Computed values

Formula	System	Functional	Remark	Square of the thickness-mode electromechanical coupling factor kt [%]
calcium- and titanium-codoped wurtzite GaN, with 16.7% and 16.7% of cation sites occupied, respectively	(0001) film, 0% biaxial strain, one Ga32Ca8Ti8N48 SQS	DFT (LDA)	not checked against measurements	5.1
wurtzite AlN co-doped with 2.08% C and 2.08% O on the anion sublattice	fully relaxed Al48CN46O supercell	DFT-r2SCAN	the same calculation in r2SCAN+rVV10 missed its lab check	5.3
wurtzite GaN containing 33.3 at.% yttrium relative to total cations	(0001) film, +2% biaxial strain, one Ga32Y16N48 SQS	DFT (LDA)	not checked against measurements	14.8
magnesium- and germanium-codoped wurtzite AlN, with 12.5% and 12.5% of cation sites occupied, respectively	fully relaxed, single Al36Mg6Ge6N48 SQS	DFT-HSE06	the same calculation in r2SCAN+rVV10 missed its lab check	6.5
wurtzite Al0.67Sc0.33N co-doped with Mg on 8.33% of cation sites and O on 8.33% of anion sites	fully relaxed, single Al28Sc16Mg4N44O4 SQS	DFT-PBEsol	the same calculation in r2SCAN+rVV10 missed its lab check	31.1
wurtzite ZnO with Li on 16.7% of the cation sites and In on 16.7% of the cation sites	stress-free, one quasi-random Zn32Li8In8O48 cell	DFT-HSE06	not checked against measurements	13.6
hexagonal wurtzite GaN containing scandium on 50% of cation sites, arranged as whole columns along [0001]	fully relaxed Ga24Sc24N48 supercell	DFT-PBEsol	not checked against measurements	19.6
wurtzite Zn0.67Mg0.33O with Sn on 2.08% of the cation sites and compensating vacancies on 2.08% of the cation sites	stress-free, one quasi-random Zn30Mg16SnO48 cell	DFT-PBEsol	not checked against measurements; linear only in small strains; functionals disagree widely	25.4
wurtzite Al0.83Sc0.17N containing 8.33 at.% gadolinium relative to total cations	fully relaxed, single Al36Sc8Gd4N48 SQS	DFT-PBEsol	the same calculation in r2SCAN+rVV10 missed its lab check	15.5
Sc-doped wurtzite AlN with Sc on 50% of cation sites, confined to alternate (0001) planes	fully relaxed Al24Sc24N48 supercell	DFT-r2SCAN	the same calculation in r2SCAN+rVV10 missed its lab check; functionals disagree widely	13.2
wurtzite GaN co-doped with Zn on 2.08% of cation sites and O on 2.08% of anion sites	fully relaxed, single Ga47ZnN47O SQS	r2SCAN+rVV10	not checked against measurements	1.7
wurtzite AlN with 33.3% Sc on the cation sublattice, the Sc atoms filling neighboring basal planes in turn	fully relaxed Al32Sc16N48 supercell	DFT-HSE06	the same calculation in r2SCAN+rVV10 missed its lab check	9.2
wurtzite AlN co-doped with 25% Mg and 25% Zr on the cation sublattice, with the dopants forming complete columns along the c axis	fully relaxed Al24Mg12Zr12N48 supercell	r2SCAN+rVV10	this method missed its lab check	20.3
wurtzite Al0.67Sc0.33N with Ca on 2.08% of the cation sites and Si on 2.08% of the cation sites	stress-free, one quasi-random Al30Sc16SiCaN48 cell	DFT-HSE06	the same calculation in r2SCAN+rVV10 missed its lab check	21.3
wurtzite AlN containing 8.33 at.% lutetium relative to total cations	(0001) film, -3% biaxial strain, one Al44Lu4N48 SQS	DFT-r2SCAN	the same calculation in r2SCAN+rVV10 missed its lab check	3.1
wurtzite GaN containing 4.17 at.% boron relative to total cations	(0001) film, 0% biaxial strain, one Ga46B2N48 SQS	DFT-PBEsol	not checked against measurements	1.3
calcium- and tantalum-codoped wurtzite AlN, with 16.7% and 8.33% of cation sites occupied, respectively	fully relaxed, single Al36Ca8Ta4N48 SQS	DFT-r2SCAN	the same calculation in r2SCAN+rVV10 missed its lab check	9.1
wurtzite GaN co-doped with Be on 2.08% of cation sites and O on 2.08% of anion sites	fully relaxed, single Ga47BeN47O SQS	r2SCAN+rVV10	not checked against measurements	1.8
wurtzite Al0.75Sc0.25N doped with Ge (6.25% of cation sites), charge-compensated by cation vacancies (2.08% of cation sites)	fully relaxed, single Al32Sc12Ge3N48 SQS	DFT-PBEsol	the same calculation in r2SCAN+rVV10 missed its lab check	16.9
wurtzite GaN containing 16.7 at.% boron relative to total cations	fully relaxed, single Ga40B8N48 SQS	DFT-HSE06	not checked against measurements; functionals disagree widely	0.1
wurtzite Al0.67Sc0.33N co-doped with Ca on 4.17% of cation sites and O on 4.17% of anion sites	fully relaxed, single Al30Sc16Ca2N46O2 SQS	DFT-r2SCAN	the same calculation in r2SCAN+rVV10 missed its lab check	24.8
wurtzite AlN containing 8.33 at.% indium relative to total cations	(0001) film, -1% biaxial strain, one Al44In4N48 SQS	r2SCAN+rVV10	this method missed its lab check	4.7
wurtzite Al0.75Sc0.25N containing 4.17 at.% boron relative to total cations	fully relaxed, single Al34Sc12B2N48 SQS	DFT-HSE06	the same calculation in r2SCAN+rVV10 missed its lab check	15.8
wurtzite AlN with O on 6.25% of the anion sites and compensating vacancies on 2.08% of the cation sites	(0001) film at -3% biaxial strain, Al47N45O3 cell	DFT-PBEsol	the same calculation in r2SCAN+rVV10 missed its lab check	3.1
wurtzite AlN with Ga on 12.5% of the cation sites and La on 12.5% of the cation sites	stress-free, one quasi-random Al36Ga6La6N48 cell	r2SCAN+rVV10	this method missed its lab check	5.9
wurtzite AlN with Ca on 8.33% of the cation sites and Hf on 8.33% of the cation sites	(0001) film at -3% biaxial strain, one quasi-random Al40Ca4Hf4N48 cell	DFT (LDA)	the same calculation in r2SCAN+rVV10 missed its lab check	4.0
wurtzite AlN with Be on 4.17% of the cation sites and O on 4.17% of the anion sites	stress-free, one quasi-random Al46Be2N46O2 cell	r2SCAN+rVV10	this method missed its lab check	7.1
wurtzite GaN containing 16.7 at.% scandium relative to total cations	(0001) film, -1% biaxial strain, one Ga40Sc8N48 SQS	DFT-PBEsol	not checked against measurements	2.5
wurtzite GaN with Sr on 8.33% of the cation sites and Si on 8.33% of the cation sites	stress-free, one quasi-random Ga40Sr4Si4N48 cell	DFT-r2SCAN	not checked against measurements	2.2
wurtzite AlN with Y on 8.33% of the cation sites	(0001) film at +1% biaxial strain, one quasi-random Al44Y4N48 cell	DFT (LDA)	the same calculation in r2SCAN+rVV10 missed its lab check	13.3
wurtzite Al0.75Sc0.25N with As on 8.33% of the anion sites	stress-free, one quasi-random Al36Sc12N44As4 cell	DFT-PBEsol	the same calculation in r2SCAN+rVV10 missed its lab check	15.4
w-Al0.67Sc0.33N with Zn at 6.25% of the metal sites and charge-balancing vacancies at 2.08% of the N sites	fully relaxed, single Al29Sc16Zn3N47 SQS	DFT (LDA)	the same calculation in r2SCAN+rVV10 missed its lab check	26.2